Calculations on the aqueous cleavage of the Sn-O bond of Sn(CH3)(OH)2-OSn(OH)2CH3 (a cluster model of a tin-oxo resist) by acid hydrolysis with H3O⁺ (microsolvated by 3 additional H2O, c(etchant) = 1 mol/L, bond hydrolysis) with ωB97M-V/C-PCM//B3LYP-D4 (remark: this method missed its lab check; no saddle was found, so a constrained structure stands in for it; includes the metal's uptake of water; the metal may hold too few waters; forms with a further bridge, which can be much lower, were left out) yield a transition-state Gibbs energy with respect to the separated reactants (Sn–O scission, 25 °C) of -8.1 kJ/mol.
With r²SCAN+rVV10, we obtain for single Ta atom on S-deficient freestanding monolayer 1T-TiS2, with a closest pair of S atoms removed from the top and bottom surfaces (at its adsorption site) (remark: this method missed its lab check) a normal distance to the central plane of the 2D layer of 1.95 Å.
With rev-vdW-DF2, we obtain for the dissociation of adsorbed SiHCl2 into adsorbed SiHCl and Cl on the Co/Si-terminated CoSi2(110) surface (remark: not checked against measurements) a ΔE_rxn (species adsorbed separately) of -0.01 eV.
Calculations on the gas-phase reaction BiH2Et → BiH + C2H6 with r²SCAN-D4//PBE0-D3(BJ) (remark: not checked against measurements; a structure keeps a stray imaginary mode; the products need a change of spin) yield a ΔH‡_298K for a single step of 140.2 kJ/mol.